formula; symmetry; method; result
monoclinic CeAg₃Br₂Cl₆; C2/m, #12; r2SCAN+rVV10; "colour parameter L* 39; color coordinate a* 2; b* (CIELAB color) 2; chroma (C*ab) 3"
orthorhombic CaZn₂Ti₂O₇; Imm2, #44; r2SCAN + spin-orbit coupling; "spin splitting of the valence band 0.00 meV; spin splitting of the conduction band 3 meV"